Within GGA-PBEsol, the Al-Cu compound AlCu in P21/m, monoclinic is found to have a total EPC strength λ of 0.308 and an electron MFP at 300 K of 18.53 nm.
Zr2LiS4 (zirconium lithium sulfide) in P2/m, monoclinic was studied in GGA-PBEsol, where its total EPC strength λ equals 0.453 and its electron MFP at 300 K equals 3.828 nm.
Within GGA-PBEsol, C1 N1 Nb2 Ru2 in Pm, monoclinic (lattice fixed to that of Mo2Ru2CN) is found to have a total EPC strength λ of 0.737 and an electron MFP at 300 K of 2.394 nm.
V2NbSb (vanadium niobium antimonide) in Ama2, orthorhombic was studied in r²SCAN (remark: doubtful), where its total EPC strength λ equals 0.397 and its electron MFP at 300 K equals 3.206 nm.
the Cu-In compound Cu2In in Fd-3m, cubic was studied in r²SCAN (remark: doubtful: two programs disagree under PBEsol), where its total EPC strength λ equals 0.261.
the W-Al compound WAl2 in Cmcm, orthorhombic was studied in r²SCAN, where its total EPC strength λ equals 0.151 and its electron MFP at 300 K equals 12.40 nm.
Within r²SCAN, the La-Pd-Cu compound La2PdCu3 in Pmm2, orthorhombic is found to have a total EPC strength λ of 0.576 and an electron MFP at 300 K of 4.534 nm.
Y2AgGe in Amm2 was studied in r²SCAN, where its total EPC strength λ equals 0.209 and its electron MFP at 300 K equals 7.251 nm.